{"formula": "Pb₂CuS₃", "sg": "Immm", "xc": "GGA-PBEsol", "elastic Debye temperature [K]": 232.0}